| Crystal | Space group | Case | Method | Remark | Result | experiment |
|---|---|---|---|---|---|---|
| K3CrO8 | I-42m | Rb substituting for K (12-fold site), 1 in 6 | r2SCAN | - | computed widest gap in the density of states around E_F 2.497 eV; computed ε(lowest unoccupied) − ε(highest occupied) 2.497 eV | - |
| SrFe₂PAs | I4mm | Ga(As), sublattice concentration 1/5 | WC | doubtful: it includes the strain energy of another functional's geometry | energy of substitution 1.2 eV | - |
| Nb₄NiPdS₈ | P1̄ | - | HSE06 | - | computed band gap 0.0 eV | - |
| La₄In₃(101̄0) | R3̄ | t_film = 8.4 Å | HSE06 | - | computed band gap 0.0 eV | - |
| Sc₂IrCoGa₄(010) | Amm2 | t_film = 6.1 Å | BLYP | - | vacuum work function 3.6 eV | - |
| Fe₂Co₃Ni₂(112̄0) | R3m | t_film = 4.9 Å | optPBE-vdW | - | average DOS within approximately ±0.2 eV of the Fermi level 1.226 states/eV per atom; spin polarisation near the Fermi level -68.99 %; maximum local spin moment 2.942 μ_B | - |
| TaMoS₂Se₂ | P3m1 | Moᵢ⁰, pure-element reservoirs, 36-atom supercell | TM | doubtful: it includes the strain energy of another functional's geometry | formation energy 2.6 eV | - |
| Ag₅In₄ | P1̄ | V(In)⁰ (next to 9 Ag and 3 In), 36-atom host supercell | LDA | - | average DOS within approximately ±0.4 eV of the Fermi level 0.335 states/eV per atom | - |
| Y₅Ru₂Au | Fmmm | Ni(Au), sublattice concentration 1/4 | r²SCAN+SOC | - | average DOS within approximately ±0.4 eV of the Fermi level 0.753 states/eV per atom | - |
| Ti₈Co₆PdPt | P2/m | - | PBEsol | doubtful | average volume per atom 13 Å3/atom | - |
| ZnSe(100) | Pmmn | t_film = 6.0 Å | HSE03 | - | valence band maximum below the vacuum level 6.4 eV | ZnSe (phase not stated): ionisation energy = 6.82 eV (photothreshold) |
| tetragonal BaTiO₃ | P4mm | - | rev-vdW-DF2 | - | computed widest gap in the density of states around E_F 1.764 eV; computed ε(lowest unoccupied) − ε(highest occupied) 1.764 eV | band gap = 3.2 eV (tetragonal, approximate) |
| Cd₃Zn₂Se₂Te₃(100) | Imm2 | t_film = 6.5 Å | HSE12s | - | computed direct band gap 2.105 eV | - |
| SrAuBi2 | - | (100) film, about 7 Å thick (on the ordered crystal's own axes), with Eu for the outermost Sr | PBEsol | - | magnetic moment 1.2 μ_B/atom | - |
| Na₂TeO₃ | P2₁/c | - | LDA | - | computed widest gap in the density of states around E_F 3.318 eV; computed ε(lowest unoccupied) − ε(highest occupied) 3.318 eV | - |
| Cd4HgSeTe4 | Imm2 | (100) surface, 9.1 Å film | HSE12 | - | computed band gap 2.2 eV | - |
| LuB₂C | Pbam | S(C), sublattice concentration 1/8 | optB88-vdW | doubtful: it includes the strain energy of another functional's geometry | energy of substitution 1.7 eV | - |
| CsNiC₂N₂Cl | I4/mmm | Niᵢ⁰, 28-atom host supercell | PBEsol+SOC | - | net spin magnetisation per cell 3.997 μ_B; maximum local spin moment 1.430 μ_B; maximum absolute site-resolved orbital moment m_orb 0.109 μ_B | - |
| Cu₄TlS₃ | P4/mmm | Cuᵢ⁰, pure-element reservoirs, 32-atom supercell | PET-OMat-S (machine-learned potential) | - | formation energy 0.3 eV | - |
| FeMoO₄ | F4̄3m | V(Fe)⁰, 24-atom host supercell | r2SCAN | - | average DOS within approximately ±0.4 eV of the Fermi level 0.181 states/eV per atom; spin polarisation near the Fermi level -100 %; net spin magnetisation per cell 14 μ_B; maximum local spin moment 3.726 μ_B | - |
| Au₂CuSn₄(001) | C2/m | t_film = 11.7 Å | r2SCAN | - | vacuum work function 4.4 eV | - |
| Au₂Cu₃In(101̄0) | P6̄2m | t_film = 17.0 Å | r2SCAN | doubtful: the cells may differ in a second way, such as a distortion that only some of them made, so their differences needn't come from the stated change | E_surf 0.9 J/m2 | - |
| KNaTa₂O₆ | Amm2 | - | r2SCAN | - | cell length a 7.925 angstrom; cell length b 5.614 angstrom; c lattice constant 5.620 angstrom | - |
| Sc₂RuNi(110) | Fm3̄m | t_film = 8.9 Å | HISS | - | computed band gap 0.0 eV | - |